## cubic Li1 Lu1 Ni1 Sn1 (F-43m), +2% isotropic strain within the (001) plane
r2SCAN results
computed band gap: 0.39 eV

## D022 VNi3 (I4/mmm), -1.5% isotropic strain within the (001) plane
PBEsol results
computed band gap: 0.00 eV

## hexagonal Na1 Te1 (P6_3/mmc)
HSE06 results
computed band gap: 1.00 eV

## CaMg2Se3 (Immm), on the lattice of CaMg2S3
MS-B86bl results
computed band gap: 2.80 eV